Computed values

At the r2SCAN level, the (010) face of ScPdGa2 [Cmcm] (outermost layer Sc, subsurface 2 Ga) shows a WF of 3.76 eV. According to r2SCAN, the (010) face of Ti2BN [Cmcm] (outermost layer Ti, subsurface B) has a WF of 3.68 eV. According to r2SCAN, the (101) face of YMn2Si2 [I4/mmm] (outermost layer Y, subsurface Mn) has a WF of 2.96 eV. At the r2SCAN level, the (110) face of VMnAs [P4/nmm] (outermost layer MnAs, subsurface V) shows a WF of 4.05 eV. According to r2SCAN, the (100) face of Y5Ir2 [C2/c] (outermost layer Y, subsurface Ir) has a WF of 2.81 eV. According to r2SCAN, the (0001) face of Sc2InSe [P6_3/mmc] (outermost layer a half-occupied layer of Se, subsurface Sc) has a WF of 4.54 eV. At the r2SCAN level, the (100) face of CaBe2Ge2-type SrPd2Sb2 (outermost layer SrPd2Sb2, subsurface SrPd2Sb2) shows a WF of 4.06 eV. According to r2SCAN, the (110) face of CuMnHfSe4 [Imma] (outermost layer MnHfSe3.5 (out of MnHfSe4), subsurface Cu) has a WF of 5.24 eV. According to r2SCAN, the (0001) face of ScHf4N5 [R-3m] (outermost layer Sc, subsurface N) has a WF of 4.33 eV. At the r2SCAN level, the (110) face of MnV5O12 [C2] (outermost layer a half-occupied layer of O, subsurface VO (out of VO2) and O) shows a WF of 5.87 eV. According to r2SCAN, the (100) face of filled skutterudite LaPt4Ge12 (outermost layer LaGe4, subsurface 4 Ge) has a WF of 3.92 eV. At the r2SCAN+rVV10 level, the (110) surface of La4Bi3 [I-43d] (ending in Bi over La) shows a WF of 3.57 eV. According to r2SCAN, the (110) face of LuCu2O4 [C2/c] (outermost layer a half-occupied layer of Cu, subsurface LuO) has a WF of 5.34 eV. At the r2SCAN level, the (11-21) face of Sc3Rh3GeAs2 [P-62m] (outermost layer RhGe, subsurface Sc) shows a WF of 4.20 eV. According to r2SCAN, the (011) face of Sc5AsSe4 [Immm] (outermost layer a half-occupied layer of Sc, subsurface Se, Sc, Se, Sc and As) has a WF of 2.63 eV. According to r2SCAN, the (011) face of TaW2Mo [Immm] (outermost layer W, subsurface Mo) has a WF of 4.01 eV. At the r2SCAN level, the (001) face of Hf4AlSi4 [C2/m] (outermost layer a half-occupied layer of Al, subsurface HfSi) shows a WF of 4.11 eV. At the r2SCAN level, the (010) surface of Hf3Zr3In2 [Pmmm] (ending in HfZrIn2 over Hf2Zr2) shows a WF of 3.77 eV. According to r2SCAN, the (130) face of Ti3WIr2 [Cmmm] (outermost layer 3 Ti, subsurface WIr2) has a WF of 3.92 eV. According to r2SCAN, the (100) face of NbCoSi [Pnma] (outermost layer Nb, subsurface Nb) has a WF of 3.76 eV. According to r2SCAN, the (031) face of AuV2S4 [Imm2] (outermost layer V, subsurface S and S) has a WF of 5.51 eV. According to r2SCAN, the (001) face of NiPt5 [P4/mmm] (outermost layer Pt, subsurface Ni) has a WF of 5.51 eV. At the r2SCAN level, the (10-10) surface of Ni2In3 [P-3m1] (ending in In over NiIn) shows a WF of 4.14 eV. According to r2SCAN, the (001) surface of NiP [Cmc21] (ending in 2 P over 2 Ni) has a WF of 5.34 eV. At the r2SCAN level, the (21-34) face of Bi6VO12 [R-3] (outermost layer 4 O, subsurface O) shows a WF of 5.20 eV. According to r2SCAN, the (010) surface of Na4AuTl [Fmmm] (ending in half a plane of Na2Tl2 over 3 Na) has a WF of 2.80 eV. According to r2SCAN, the (110) surface of Nb3Cr3C [Fd-3m] (ending in half a plane of Cr over 2 Nb) has a WF of 3.84 eV. According to r2SCAN, the (10-10) surface of ScPd2Zn3 [P6/mmm] (ending in ScZn over Pd) has a WF of 3.50 eV. According to r2SCAN, the (11-21) surface of LaAuIn [P-62m] (ending in AuIn over La) has a WF of 3.79 eV. According to r2SCAN, the (11-21) face of ScIr3B2 [P6/mmm] (outermost layer a half-occupied layer of Ir, subsurface ScIr2B2) has a WF of 4.95 eV. At the r2SCAN level, the (10-10) surface of Y10RhAl3 [P63/mmc] (ending in 2 Y over Y) shows a WF of 2.71 eV. At the r2SCAN level, the (001) face of Gd3Co2Ge4 [C2/m] (outermost layer Gd, subsurface Co) shows a WF of 2.76 eV.